baddeleyite-type HfO2, calcium–lithium defect pair (Ca_{Hf}–Li_{i}), charge 0, spin 1/2, about C1 symmetry, nucleus: Hf with 7 O at 2.05 to 2.20 Å, 3.52 Å from the atom with the most spin by r2SCAN on HSE06 geometries (remark: this charge is never the stable one; the isotropic part lacks core polarization) -> isotropic component of the ¹⁷⁷Hf hyperfine tensor -9.86 MHz, axial part (A∥ − A_iso)/2 of the ¹⁷⁷Hf hyperfine tensor 0.39 MHz